First-principles data

the aqueous equilibrium [Au(C2O4)(H2O)]⁻ ⇌ [Au(C2O4)(OH)]²⁻ + H⁺, ligand, in any protonation state: oxalate; ωB97M-V/SMD//B3LYP-D4 with no outer waters and a literature proton hydration energy (remark: this method missed its lab check; the method's mean absolute error on like measurements is 4.1 log units); dissociation constant (pKa, 25 °C): 4.7; standard Gibbs free energy change for the reaction at 25 °C: 26.6 kJ mol⁻¹
acid-base equilibrium Ba(C6H5O2)(H2O)8⁺ = Ba(C6H4O2)(H2O)6⁰ + 2 H2O + H⁺ in aqueous medium, ligand, in any protonation state: catecholate; LC-ωPBE-D3(BJ)/SMD//B3LYP-D4 with no outer waters and a literature proton hydration energy (remark: the same calculation in ωB97M-V/SMD missed its lab check; the method's mean absolute error on like measurements is 4.1 log units); dissociation constant (pKa, 25 °C): 11.7
acid dissociation [As(H3SiO4)(OH)2] ⇌ [As(H2SiO4)(OH)2]⁻ + H⁺ in water, ligand, in any protonation state: silicate; ωB97M-V/SMD//B3LYP-D4 with no outer waters and a literature proton hydration energy (remark: this method missed its lab check; the method's mean absolute error on like measurements is 4.1 log units); dissociation constant (pKa, 25 °C): 10.6; standard Gibbs free energy change for the reaction at 25 °C: 60.5 kJ mol⁻¹
proton dissociation step [Cr(C2H3O2)(H2O)5]^2+ <=> [Cr(C2H3O2)(OH)(H2O)4]^+ + H^+ in water, ligand, in any protonation state: acetate; PBE0-D3(BJ)/SMD//B3LYP-D4 with 12 explicit outer waters (remark: the same calculation in ωB97M-V/SMD missed its lab check; the method's mean absolute error on like measurements is 2.2 log units); dissociation constant (pKa, 25 °C): 2.2
the aqueous equilibrium [B(C6H6O7)(OH)(H2O)] ⇌ [B(C6H5O7)(OH)]⁻ + H2O + H⁺, ligand, in any protonation state: citrate; PBE0-D3(BJ)/SMD//B3LYP-D4 with no outer waters and a literature proton hydration energy (remark: the same calculation in ωB97M-V/SMD missed its lab check; the method's mean absolute error on like measurements is 4.1 log units); dissociation constant (pKa, 25 °C): -3.3
addition of H2O to [Ta(C4H3O6)(OH)3]⁻ with loss of H⁺ to form [Ta(C4H3O6)(OH)4]²⁻ in aqueous media, ligand, in any protonation state: L-tartrate; ωB97M-V/C-PCM//B3LYP-D4 with no outer waters and a literature proton hydration energy (remark: the same calculation in ωB97M-V/SMD missed its lab check); dissociation constant (pKa, 25 °C): 9.7
the aqueous equilibrium [Sn(C2H4NO2)(H2O)2]⁺ ⇌ [Sn(C2H4NO2)(OH)(H2O)] + H⁺, ligand, in any protonation state: glycinate; PBE0-D3(BJ)/SMD//B3LYP-D4 with no outer waters and a literature proton hydration energy (remark: the same calculation in ωB97M-V/SMD missed its lab check; the method's mean absolute error on like measurements is 4.1 log units); dissociation constant (pKa, 25 °C): 3.6
proton dissociation step [Ce(NO3)(H2O)7]^2+ <=> [Ce(NO3)(OH)(H2O)6]^+ + H^+ in water, ligand, in any protonation state: nitrate; r2SCAN-D4/SMD//B3LYP-D4 with 12 explicit outer waters (remark: the same calculation in ωB97M-V/SMD missed its lab check; the method's mean absolute error on like measurements is 2.6 log units; Ce's f orbital was held fixed, which can move it by several kJ/mol); dissociation constant (pKa, 25 °C): 7.5
acid dissociation [Pd(C3H2O4)(H2O)2] ⇌ [Pd(C3H2O4)(OH)(H2O)]⁻ + H⁺ in water, ligand, in any protonation state: malonate; DLPNO-CCSD(T)/CBS//B3LYP-D4 plus ωB97M-V/SMD solvation with no outer waters and a literature proton hydration energy (remark: the same calculation in ωB97M-V/SMD missed its lab check; the method's mean absolute error on like measurements is 4.4 log units); dissociation constant (pKa, 25 °C): 6.6
acid dissociation [As(C4H4O6)(OH)] ⇌ [As(C4H3O6)(OH)]⁻ + H⁺ in water, ligand, in any protonation state: L-tartrate; PBE0-D3(BJ)/SMD//B3LYP-D4 with 12 explicit outer waters (remark: the same calculation in ωB97M-V/SMD missed its lab check; the method's mean absolute error on like measurements is 2.2 log units); dissociation constant (pKa, 25 °C): 3.5
dissociation of [Ru(C10H12N2O8)(H2O)]⁻ into [Ru(C10H12N2O8)(OH)]²⁻ and H⁺ in water, ligand, in any protonation state: ethylenediaminetetraacetate; PBE0-D3(BJ)/SMD//B3LYP-D4 with no outer waters and a literature proton hydration energy (remark: the same calculation in ωB97M-V/SMD missed its lab check; the method's mean absolute error on like measurements is 4.1 log units); dissociation constant (pKa, 25 °C): 12.6
formation of neutral [Pt(C2H3O2)(OH)(H2O)2] and H⁺ from the [Pt(C2H3O2)(H2O)3]⁺ cation in water, ligand, in any protonation state: acetate; DLPNO-CCSD(T)/CBS//B3LYP-D4 plus ωB97M-V/SMD solvation with no outer waters and a literature proton hydration energy (remark: the same calculation in ωB97M-V/SMD missed its lab check; the method's mean absolute error on like measurements is 4.4 log units); dissociation constant (pKa, 25 °C): 2.6